Computed values

compound, symmetry, system, method, remark, result
B-tantalum pentoxide, -, Pd interstitial defect (Pd_i), DD-RSH-CAM, a lower state may be missing; less sure for a partly filled d or f shell; this method missed its lab check, ε(+1/+2) − Ev 3.41 eV; Ec − ε(+1/+2) 2.24 eV; ε(0/+1) − Ev 3.90 eV; Ec − ε(0/+1) 1.75 eV
adatom of H on free-standing monolayer WS2 (2H) under 2% biaxial compression, -, -, hybrid DFT (HSE06), the same atoms are lower as another defect; such values missed their lab check, ε(0/+1) − Ev 1.19 eV; Ec − ε(0/+1) 1.36 eV; ε(+1/0) vs. vacuum -4.84 eV
wurtzite GaN, P63mc, B on N's site, G₀W₀@r²SCAN + r²SCAN relaxation energies, the host's gap may be too narrow; not converged with the cell's size; not checked against measurements, ε(-2/-1) − Ev 2.56 eV
baddeleyite (zirconia), -, "Zr-site Os (OsZr), minimum-energy configuration at every charge state", DD-r²SCAN, not checked against measurements, "ε(-1/0) − Ev 3.95 eV; pressure coefficient of the energy separation from the VBM up to the (0/-1) level 14 meV/GPa; d(EC − ET)/dp, 0/-1 level -12 meV/GPa"
HfO2, P42/nmc, B on Hf's site, G₀W₀@r²SCAN + r²SCAN relaxation energies, the host's gap may be too narrow; the carriers probably lie mostly on the host's atoms; not converged with the cell's size; not checked against measurements, ε(+2/+3) − Ev 1.72 eV
beta-Si3N4, P63/m, "Pt on Si's site, net spin 1 μB at charge -1 and 0 μB at charge -2", DFT (r2SCAN), the spin is unsure; this method missed its lab check, ε(-2/-1) − Ev 2.68 eV; Ec − ε(-2/-1) 2.31 eV
diamond cubic Si, Fd-3m, "vacancy of Si next to interstitial Cl, net spin 1 μB at charge +2 and 0 μB at charge +1", DD-r²SCAN, may be a broken-symmetry spin state, ε(+1/+2) − Ev 0.09 eV; Ec − ε(+1/+2) 1.06 eV
cubic MgO (magnesium oxide), No. 225, Mg-site As (AsMg), hybrid DFT (HSE06), a charge may not be stable; the host's gap may be too narrow, ε(-1/0) − Ev 5.68 eV; Ec − ε(-1/0) 0.86 eV; ε(-2/-1) − Ev 5.81 eV; Ec − ε(-2/-1) 0.72 eV; ε(-3/-2) − Ev 6.03 eV; Ec − ε(-3/-2) 0.51 eV
zinc-blende GaSb, F-43m, interstitial Mg, hybrid DFT (HSE06), "an unsure finite-size correction; a lower state may be missing; spin-orbit coupling matters here, and is left out; a less sure level; may be too deep; this method missed its lab check", ε(+1/+2) − Ev 0.76 eV; Ec − ε(+1/+2) 0.12 eV
3C-silicon carbide, -, "Si-site Fe (FeSi), minimum-energy configuration at every charge state", DFT (r2SCAN), not checked against measurements, "ε(-1/0) − Ev 0.93 eV; pressure coefficient of the energy separation from the VBM up to the (0/-1) level 10 meV/GPa; d(EC − ET)/dp, 0/-1 level -13 meV/GPa"
HfZrO4, Pc, "Ta on Hf's site, an ordered alloy, in its lowest form at each charge", DFT (r2SCAN), not checked against measurements, "ε(0/+1) − Ev 3.94 eV; pressure coefficient of the energy separation from the VBM up to the (+1/0) level 11 meV/GPa; d(EC − ET)/dp, +1/0 level 2 meV/GPa"
ferroelectric lithium niobate, -, Mo interstitial defect (Mo_i), hybrid DFT (HSE06), a lower state may be missing; less sure for a partly filled d or f shell; the host's gap is unsure; the guest may have taken a host atom's site; this method missed its lab check, ε(+3/+4) − Ev 3.16 eV; Ec − ε(+3/+4) 2.07 eV; ε(+2/+3) − Ev 4.09 eV; Ec − ε(+2/+3) 1.14 eV